{"formula": "amorphous SiO2 with 4.1 OH per nm²", "case": "C atom (in a molecule with no bond to the surface; bonded to O and Mo; one of 6 alike) of intact adsorbed Mo(CO)6, coverage 0.69 per nm²", "xc": "r2SCAN ΔSCF on r2SCAN+rVV10 geometries", "remark": "its lab check passed, but had no case like this; one small patch, and a learned potential made the glass; the surface is metastable, as it has a lower form", "C 1s core ionization energy (relative to the vacuum level of the surface with no adsorbate, calibrated using one experimental peak) [eV]": 292.79}
{"formula": "clean Rh(111)", "case": "C atom (bonded to 2 H, and to 3 Rh of the surface) of intact adsorbed CH2, coverage = 1.01/nm2", "xc": "r2SCAN ΔSCF on r2SCAN+rVV10 geometries", "remark": "at best metastable, as a reacted form is lower", "C 1s binding energy (referenced to the Fermi level, calibrated to one measured line) [eV]": 283.64}
{"formula": "hydroxylated monoclinic HfO2(-111) surface (2.3 terminal OH/nm², 2.3 bridging OH/nm²)", "case": "C atom (bonded to O and 2 C) of intact adsorbed hexafluoroacetylacetone (enol), coverage = 0.76/nm2", "xc": "PBEsol ΔSCF on r2SCAN+rVV10 geometries", "remark": "its lab check passed, but had no case like this; at best metastable, as a reacted form is lower; a bond of the surface opens", "C 1s core ionization energy (relative to the vacuum level of the surface with no adsorbate, calibrated using one experimental peak) [eV]": 292.07}
{"formula": "2×1-reconstructed Si(100) slab with both atoms of every dimer singly Cl-terminated", "case": "C atom (in C7H6O; bonded to H and 2 C; one of 5 alike) of reacted benzaldehyde (inserted into a surface Si-Si bond), coverage = 0.85/nm2", "xc": "HSE06 ΔSCF on r2SCAN+rVV10 geometries", "remark": "its lab check passed, but had no case like this; other products may be lower", "C 1s core ionization energy (relative to the vacuum level of the surface with no adsorbate, calibrated using one experimental peak) [eV]": 289.47}
{"formula": "β-Si3N4(0001) (6.0 NH2/nm², 6.0 NH/nm²)", "case": "C atom (in C6H23HfN6Ti; bonded to 3 H and N; one of 6 alike) of the adsorbed product of the step Hf-N-H* + Ti(NMe2)4 → Hf-N-Ti(NMe2)3* + HNMe2 (earlier: HfCl4 binds at N-H and loses Cl as HCl, then NH3 replaces the grafted group's Cl with NH2, releasing HCl (three times)), coverage = 0.67/nm2", "xc": "PBEsol ΔSCF on r2SCAN+rVV10 geometries", "remark": "its lab check passed, but had no case like this; the product may have lower forms", "C 1s core ionization energy (relative to the vacuum level of the surface with no adsorbate, calibrated using one experimental peak) [eV]": 288.98}
{"formula": "Ir(111), with a quarter layer of O in fcc hollows (2×2)", "case": "C atom (bonded to H, 2 C and Co; one of 5 alike) of intact adsorbed CoCp(CO)2, coverage 0.98 per nm²", "xc": "PBEsol ΔSCF on r2SCAN+rVV10 geometries", "remark": "its lab check passed, but had no case like this; partly dissociated, with a bond stretched by over 18%; at best metastable, as a reacted form is lower; a bond of the surface opens", "C 1s binding energy (referenced to the Fermi level, calibrated to one measured line) [eV]": 284.09}
{"formula": "clean Mo(110)", "case": "C atom (bonded to H, 2 C and Hf; C-C 1.41 to 1.42 Å, C-Hf 2.53 Å; one of 5 alike) of intact adsorbed HfCp2Me2, coverage = 0.89/nm2", "xc": "RPBE ΔSCF on r2SCAN+rVV10 geometries", "remark": "its lab check passed, but had no case like this; partly dissociated, with a bond stretched by over 18%; at best metastable, as a reacted form is lower", "C 1s binding energy (referenced to the Fermi level, calibrated to one measured line) [eV]": 284.93}
{"formula": "gaseous tris(acetylacetonato)aluminium (Al(acac)3)", "case": "C atom (bonded to O and 2 C; one of 6 alike), isolated molecule", "xc": "HSE06 ΔSCF on r2SCAN+rVV10 geometries", "remark": "its lab check passed, but lacked some of these elements", "vacuum-referenced C 1s core-level binding energy calibrated against one experimental peak [eV]": 292.31, "C 1s chemical shift referenced to the carbon atom bonded to 4 H in the free CH4 molecule [eV]": 1.47}
{"formula": "bare CoSi2(111), ending in a Si-Co-Si trilayer", "case": "C atom (in C6H16NSi; bonded to H, N and 2 C; one of 2 alike) of reacted SiH3(NiPr2) (split into C6H16NSi (on Co and Si) and H (on Co and Si)), coverage 0.91 per nm²", "xc": "r2SCAN ΔSCF on r2SCAN+rVV10 geometries", "remark": "its lab check passed, but had no case like this; other products may be lower", "C 1s binding energy (referenced to the Fermi level, calibrated to one measured line) [eV]": 285.39}
{"formula": "a-InGaZnO4 with OH coverage of 6.9 nm⁻²", "case": "C atom (bonded to 2 H and C, and to Ga of the surface) of intact adsorbed C2H4, coverage = 0.86/nm2", "xc": "r2SCAN ΔSCF on r2SCAN+rVV10 geometries", "remark": "its lab check passed, but had no case like this; one small patch, and a learned potential made the glass; the surface is metastable, as it has a lower form; a bond of the surface opens", "C 1s core ionization energy (relative to the vacuum level of the surface with no adsorbate, calibrated using one experimental peak) [eV]": 288.65}
{"formula": "(0001)-oriented hexagonal La2O3 with a hydroxylated surface carrying 10.0 OH sites per nm²", "case": "C atom (in C6H16HfN2; bonded to 3 H and N; one of 2 alike) of the adsorbed product of the step O-H* + O-Hf(NEtMe)3* → (O)2Hf(NEtMe)2* + HNEtMe (earlier: Hf(NEtMe)4 binds at O-H and loses NEtMe as HNEtMe), coverage = 0.83/nm2", "xc": "PBEsol ΔSCF on r2SCAN+rVV10 geometries", "remark": "its lab check passed, but had no case like this; one of several forms of this termination; the surface is metastable, as it has a lower form; the product may have lower forms; a little less sure, as it converged slowly", "C 1s core ionization energy (relative to the vacuum level of the surface with no adsorbate, calibrated using one experimental peak) [eV]": 288.97}
{"formula": "TaN(100) (cubic, clean, distorted)", "case": "C atom (bonded to H and 2 C, and to Ta of the surface) of intact adsorbed acetylacetone (enol), coverage = 0.65/nm2", "xc": "PBEsol ΔSCF on r2SCAN+rVV10 geometries", "remark": "its lab check passed, but had no case like this; the thin slab distorts; the surface is metastable, as it has a lower form; the slab is probably too thin, so it may be 0.4 eV off; at best metastable, as a reacted form is lower", "C 1s binding energy (referenced to the Fermi level, calibrated to one measured line) [eV]": 284.77}
{"formula": "Ru(0001)-(2×2) with 0.25 ML of O in hcp sites", "case": "C atom (bonded to 3 H and C; one of 4 alike) of intact adsorbed SiH3(NiPr2), coverage = 0.99/nm2", "xc": "PBEsol ΔSCF on r2SCAN+rVV10 geometries", "remark": "its lab check passed, but had no case like this; at best metastable, as a reacted form is lower; the hole is probably overscreened in this small cell", "C 1s binding energy (referenced to the Fermi level, calibrated to one measured line) [eV]": 284.32}
{"formula": "bare TiN (100) substrate", "case": "C atom (in C3H8N; bonded to 3 H and N) of the adsorbed product of the step Hf(NEtMe)4 → Hf(NEtMe)3* + NEtMe*, coverage = 0.86/nm2", "xc": "r2SCAN ΔSCF on r2SCAN+rVV10 geometries", "remark": "its lab check passed, but had no case like this; the product may have lower forms; the hole is probably overscreened in this small cell", "C 1s binding energy (referenced to the Fermi level, calibrated to one measured line) [eV]": 286.25}
{"formula": "clean Al(111)", "case": "C atom (bonded to 3 H and N; one of 2 alike) of intact adsorbed SiMe3(NMe2), coverage = 0.91/nm2", "xc": "RPBE ΔSCF on r2SCAN+rVV10 geometries", "remark": "its lab check passed, but had no case like this; the hole is probably overscreened in this small cell", "C 1s binding energy (referenced to the Fermi level, calibrated to one measured line) [eV]": 286.38}
{"formula": "clean W(110)", "case": "C atom (in C2H5; bonded to 2 H and C, and to 3 W of the surface; one of 2 alike) of reacted AlEt3 (split into C2H5Al (on W) and 2 × C2H5 (on W)), coverage = 0.88/nm2", "xc": "RPBE ΔSCF on r2SCAN+rVV10 geometries", "remark": "its lab check passed, but had no case like this; other products may be lower", "C 1s binding energy (referenced to the Fermi level, calibrated to one measured line) [eV]": 285.00}